Within HSE06, LaRbF4 (space group Pnma, orthorhombic) is found to have a theoretical direct band gap of 9.21 eV and a bandgap calculated with spin–orbit coupling (SOC) of 9.08 eV.
Bi2Fe2Al2O9 (space group Pbam) was studied in r²SCAN+U, where its theoretical direct band gap equals 2.73 eV and its bandgap calculated with spin–orbit coupling (SOC) equals 2.61 eV.
Within HSE06, In2LaKBr6 (space group R3, rhombohedral) is found to have a theoretical direct band gap of 4.19 eV and a bandgap calculated with spin–orbit coupling (SOC) of 3.91 eV.
UO2Br (space group Cmcm, orthorhombic) was studied in HSE06, where its theoretical direct band gap equals 2.97 eV.
Ba2RbCl5 (space group Immm, orthorhombic) was studied in r²SCAN+rVV10, where its theoretical direct band gap equals 4.97 eV.
K2GeTeS2 (space group C2/m, monoclinic) was studied in HSE06, where its theoretical direct band gap equals 2.43 eV, its bandgap calculated with spin–orbit coupling (SOC) equals 2.12 eV and its theoretical Eg^dir (with SOC) equals 2.29 eV.
CeLi2Rb2Se4 (space group C2/m, monoclinic) was studied in r²SCAN+rVV10, where its theoretical direct band gap equals 1.08 eV.
MgLaRbTe3 (space group Cmcm, orthorhombic) was studied in HSE06, where its theoretical direct band gap equals 2.61 eV, its bandgap calculated with spin–orbit coupling (SOC) equals 2.24 eV and its theoretical Eg^dir (with SOC) equals 2.36 eV.
Within HSE06, HfLa3Cs3S8 (space group R-3m, rhombohedral) is found to have a theoretical direct band gap of 2.95 eV, a bandgap calculated with spin–orbit coupling (SOC) of 2.90 eV and a theoretical Eg^dir (with SOC) of 2.90 eV.
PmNdNa2Te4 (space group P2/m, monoclinic) was studied in r²SCAN+rVV10 (remark: 4f levels left out), where its theoretical direct band gap equals 1.37 eV, its bandgap calculated with spin–orbit coupling (SOC) equals 1.08 eV and its theoretical Eg^dir (with SOC) equals 1.08 eV.
Ce4PbS8 (space group C2/m, monoclinic) was studied in HSE06, where its theoretical direct band gap equals 1.13 eV.
Ba3PbCl8 (space group I4/mmm) was studied in HSE06, where its theoretical direct band gap equals 5.76 eV, its bandgap calculated with spin–orbit coupling (SOC) equals 4.65 eV and its theoretical Eg^dir (with SOC) equals 4.89 eV.
Within HSE06, SnMg2Cs2Te4 (space group C2/m, monoclinic) is found to have a theoretical direct band gap of 1.97 eV, a bandgap calculated with spin–orbit coupling (SOC) of 1.69 eV and a theoretical Eg^dir (with SOC) of 1.92 eV.
Within HSE06, HfInNaF6 (space group P-31c, trigonal) is found to have a theoretical direct band gap of 5.30 eV, a bandgap calculated with spin–orbit coupling (SOC) of 5.29 eV and a theoretical Eg^dir (with SOC) of 5.29 eV.
Within r²SCAN+rVV10, C22H36F8I2N2O2 (space group P-1) is found to have a theoretical direct band gap of 1.84 eV and a bandgap calculated with spin–orbit coupling (SOC) of 1.81 eV.
Within GW (G0W0@r²SCAN), Zr2Y2O7 pyrochlore is found to have a theoretical direct band gap of 4.98 eV, a Z_VBM of 0.77, a quasiparticle renormalization factor Z at the CBM of 0.82, a bandgap calculated with spin–orbit coupling (SOC) of 4.94 eV and a theoretical Eg^dir (with SOC) of 4.96 eV.
Within HSE06, ScK2HCl6 (space group C2/m, monoclinic) is found to have a theoretical direct band gap of 5.38 eV and a bandgap calculated with spin–orbit coupling (SOC) of 5.37 eV.
TlCr(SO4)2 (space group C2/m) was studied in HSE06, where its theoretical direct band gap equals 4.95 eV and its bandgap calculated with spin–orbit coupling (SOC) equals 4.88 eV.
PaCu2Tl3S6 (space group C2/m, monoclinic) was studied in HSE06, where its theoretical direct band gap equals 0.58 eV, its bandgap calculated with spin–orbit coupling (SOC) equals 0.46 eV and its theoretical Eg^dir (with SOC) equals 0.59 eV.
PdBi2AgO6 (space group R3, rhombohedral) was studied in HSE06, where its theoretical direct band gap equals 0.60 eV.
Cs5IF4 (space group C2/m, monoclinic) was studied in HSE06, where its theoretical direct band gap equals 4.50 eV, its bandgap calculated with spin–orbit coupling (SOC) equals 4.37 eV and its theoretical Eg^dir (with SOC) equals 4.37 eV.
Within HSE06, α-Cu3As2O8 (space group P2_1/c, monoclinic) is found to have a theoretical direct band gap of 3.90 eV.
SrAu2SiS4 (space group I222) was studied in HSE06, where its theoretical direct band gap equals 2.29 eV, its bandgap calculated with spin–orbit coupling (SOC) equals 1.51 eV and its theoretical Eg^dir (with SOC) equals 2.22 eV.
MgAgAs-type NiErSb was studied in HSE06 (remark: 4f levels left out), where its theoretical direct band gap equals 1.54 eV, its bandgap calculated with spin–orbit coupling (SOC) equals 0.41 eV and its theoretical Eg^dir (with SOC) equals 1.46 eV.